First-principles data

Sc6CuAuAl4 [I4/mmm, no. 139]
functional: r2SCAN meta-GGA
Debye temperature from elastic constants: 379.4 K

Ag2ClI [I-42d]
functional: GFN1-xTB (tight binding)
Debye temperature from elastic constants: 128.1 K

La5P4As [Immm]
functional: DFT (PBEsol)
Debye temperature from elastic constants: 316.2 K

Rb3NbS2Te2 [Fmm2]
functional: PET-OMat-S (machine-learned potential)
Debye temperature from elastic constants: 119.3 K

MgLu3Rh3Cu2 [Amm2]
functional: PET-OMAD-S (machine-learned potential)
Debye temperature from elastic constants: 238.1 K

CoPtB2 [C2/m, no. 12]
functional: PET-OMat-S (machine-learned potential)
Debye temperature from elastic constants: 306.1 K

Pt2AgB [P2_1/m, no. 11]
functional: DFT (PBEsol)
remark: doubtful: it relaxed to a cell whose proportions differ from the given one's by over 8%
Debye temperature from elastic constants: 272.7 K

Nb3Co4Ge4 [Immm, no. 71]
functional: MACE-MPA-0 (machine-learned potential)
Debye temperature from elastic constants: 445.3 K